crystal & symmetry & method & remark & average electronic part of the relative permittivity & zero-frequency electronic refractive index (directional average) \\
\hline
tetragonal CdIn2N4Si & No. 121 & DFT (PBEsol) & doubtful & 7.140 & 2.672 \\